Task: estimate the DFT (r2SCAN) result for an O atom (bonded to 1 Ga and 2 Zn; 3.72 Å from the defect) at an O vacancy holding two H (charge +2; as one H on metal and a hydroxyl; the missing O was bonded to 2 In and 1 Ga; nearest metals Ga at 1.8 Å, In at 2.4 Å, Zn at 2.9 Å, In at 3.0 Å and In at 3.7 Å) in amorphous InGaZnO4 (cooled at 270 K/ps) (remark: not checked against measurements; a learned potential made the glass; without the cell's charged background, about 0.2 eV higher per unit of positive charge; with the core hole its sign may differ).
Answer: initial-state O 1s binding-energy shift (relative to its element's mean in the defect-free film) 0.26 eV and initial-state O 1s binding-energy shift (relative to the same atom without the defect) 0.15 eV